First-principles data

compound; symmetry; system; theory; remark; result
NH₂/H-terminated Si(100)-(2×1) (one of each per dimer, all NH₂ on the same side of the dimer row); -; "surface N atom (bonded to H and Si, and to Si of the adsorbate; donating an H bond to N; level with the adsorbate-free surface's top heavy atom) beside the adsorbed product of the step N-H* + SiMe3(NMe2) → N-SiMe3* + HNMe2, adsorption density 0.85 nm⁻²"; PBEsol ΔSCF on r2SCAN+rVV10 geometries; "its lab check passed, but had no case like this; the product may have lower forms"; N 1s core-level binding energy (CLBE, from the surface's pre-adsorption vacuum level, aligned to one measured peak) 401.53 eV
IGZO; P2/m; Al_Zn-Oᵢ associate, Ga and Zn ordered in rows, charge +1, C1 symmetry, local vibrational mode: the 3rd highest of 4; PBEsol at r2SCAN's lattice; "its lab check passed, but had no case like this; may lie within the host's longitudinal optical band"; harm. freq. 694 cm-1
the gas-phase reaction HfI4 + Si(OOH)(OSiH3)3 → Hf(OOSi(OSiH3)3)I3 + HI; -; "second reactant: a molecular model of a hydroperoxide; surface modeled: silica"; r2SCAN-D4//ωB97X-D3(BJ); "not checked against measurements; the new group bends back onto the metal, which a surface may not allow"; 298 K reaction enthalpy -40.6 kJ/mol
substitutional La on the Hf site in the Ti₃AlC(001)/m-HfO₂(001)/Ti₃AlC(001) metal–insulator–metal stack; -; at interface 1, 2.8 Å from the electrode's outer plane, bonded to 6 O, 7.5×10¹³ per cm²; LAK; "one site in one model; only its sign was checked against measurements"; electron injection barrier shift (positive = EWF increase) 0.15 eV
chlorine interstitial (Cl_i) in a-In-Ga-Zn-O with In:Ga:Zn = 2:1:2; -; charge -1, as a chloride ion, with Cl bonded to Zn at 2.62 Å, In at 2.62 Å, Zn at 2.83 Å, Zn at 2.83 Å; r2SCAN meta-GGA; a learned potential made the glass; "highest harmonic LVM wavenumber of the defect in a rigid host 270 cm-1; Bader charge of that Cl -0.69 e"
interstitial O near the interface of amorphous HfO2 on amorphous InGaZn4O7; -; 7.1 Å into the amorphous InGaZn4O7 from interface 1, bonded to 1 In + 1 O + 1 Zn at charge 0, bonded to 1 Ga + 1 In + 1 Zn at charge -2; TASK; "one site in one model; a metastable level in HSE06; the glass itself may hold the carrier; the defect moves or rebonds away from this site; not converged with the cell's size; the same calculation in HSE06 missed its lab check"; Et − Ev (-1/-2), a-InGaZn₄O₇ 0.33 eV
monoclinic ZrO2; P21/c; F on O's site next to interstitial H, charge +1, spin 1/2, on the O site with 3 Zr at a mean 2.09 Å, about C1 symmetry, nucleus: Zr with 7 O at 2.07 to 2.31 Å, 3.31 Å from the atom with the most spin; HSE06 hybrid DFT; "hardly checked against measurements for such a metal; this charge is never the stable one; much of the isotropic part may be the PAW potential's error; the isotropic part is numerically unsure by about 3 MHz; the orbital term is left out, and may be large; the isotropic part lacks core polarization"; isotropic ⁹¹Zr HFCC 9.65 MHz
gas-phase reaction GaH2(tBu) → GaH2 + tBu; -; -; CCSD(T)//PBE0-D3(BJ); not checked against measurements; bond dissociation enthalpy (BDE) at 298 K 276.5 kJ/mol
a free-standing (110) film of 8 cation layers cut from tetragonal (P42/nmc) HfO2; -; indexed on a 3.6 × 3.6 × 5.2 Å cell, with 2 H2O taken up on each face per 26 Å² cell; r2SCAN+rVV10; "the same calculation in HSE06 missed its lab check; it may have no barrier to the lower form; sensitive to the arrangement of H; only metastable; the k-mesh can miss a band edge"; ionization energy from the bulk VBM averaged over both surfaces 5.95 eV
HI on the Si-terminated (111) surface of NiSi₂; -; -; r2SCAN+rVV10//rev-vdW-DF2; "the same calculation in rev-vdW-DF2 missed its lab check on binding energies; some starts fell apart, so it may be short-lived"; "free energy of adsorption with harmonic vibrational contributions at 200 °C and 10 Pa 0.77 eV; free energy of adsorption with harmonic vibrational contributions at 300 °C and 10 Pa 0.98 eV; free energy of adsorption with harmonic vibrational contributions at 400 °C and 10 Pa 1.19 eV"
Ir(111), with a quarter layer of O in fcc hollows (2×2); -; "C atom (in C5H4N; bonded to N and C, and to O of the surface) of reacted pyridine (split into C5H4N (on Ir and O) and H (on Ir)), coverage 0.98 per nm²"; PBEsol ΔSCF on r2SCAN+rVV10 geometries; "its lab check passed, but had no case like this; other products may be lower"; C 1s core-electron binding energy (CEBE) from EF on a scale anchored to one measured line 286.36 eV
Co(CH₃N(CH₃)CH₂CHN(CH₃)CH₃)Cl₂ adsorbate on the Si-terminated CoSi₂(111) slab; -; -; rev-vdW-DF2; "a bond is so stretched that an adsorbate may be little more than its pieces; some starts fell apart, so it may be short-lived"; "sum of net atomic Bader charges over the adsorbate -1.55 e; adsorption-induced work function shift Δφ for a surface area of 1.49 nm² per adsorbate -1.28 eV; maximum harmonic vibrational wavenumber of the adsorbate 3056 cm-1"
otherwise hydrogen-covered germanium (110) face; -; band of the Ge-H stretch of GeH bonded to three Ge (3 modes per cell) at the reacting site after the step Si2H6(g) → Si2H5* + H* (at two bonded surface atoms (bare Ge and bare Ge)), in-plane cell area of 1.4 nm²; rev-vdW-DF2; "not checked against measurements; the product may have lower forms"; integrated IR absorption intensity per cell, polarised along the surface normal 38 km/mol
gas-phase reaction YCp2(OiPr) → YCp2 + OiPr; -; -; CCSD(T)//PBE0-D3(BJ); "not checked against measurements; the program warned about an electronic state"; bond dissociation enthalpy (BDE) at 298 K 495.9 kJ/mol
F on O's site in amorphous In-Ga-Zn oxide (In:Ga:Zn = 2:3:1); -; at an O site originally bonded to Ga at 1.94 Å, Ga at 2.06 Å, In at 2.23 Å, In at 2.37 Å; HSE06 hybrid DFT; "a learned potential made the glass; not checked against measurements; one site in one model"; (+1/-1) defect level below the bottom of the conduction band -0.81 eV
CHC(a) → C2(a) + H(a) on RhAl(110)-Al/Rh; -; -; harmonic transition-state theory on rev-vdW-DF2; this method missed its lab check on barriers; "log10(k1/s⁻¹), forward step, T = 200 °C 1.5; log10(k1/s⁻¹), forward step, T = 300 °C 3.6; log10(k1/s⁻¹), forward step, T = 400 °C 5.1; common logarithm of the rate constant of the back reaction in s⁻¹ per site, at 300 °C and unit coverages 4.4"